When the lanthanum aluminum sulfide La3AlS6 (space group Cmc21) is calculated with r2SCAN+rVV10, the enthalpy of formation is -2.23 eV per atom.
When holes in Ta2O5 (space group C2) is calculated with HSE06 with spin–orbit coupling, the absolute Seebeck coefficient S(T = 300 K) at doping level N = 1e+18 cm⁻³ is 567 μV K⁻¹, the absolute Seebeck coefficient S(T = 300 K) at doping level N = 1e+19 cm⁻³ is 371 μV K⁻¹, the absolute Seebeck coefficient S(T = 300 K) at doping level N = 1e+20 cm⁻³ is 192 μV K⁻¹ and the absolute Seebeck coefficient S(T = 300 K) at doping level N = 1e+21 cm⁻³ is 87 μV K⁻¹.
We ran r2SCAN on the manganese silicide Mn3Si (space group Fm-3m) and found that its magnetic moment per atom is 0.25 Bohr magnetons per atom.
When Ca3Mg4Ga4 (space group Immm) is calculated with r2SCAN, the resistivity ρ at 300 K is 33.0 μΩ·cm.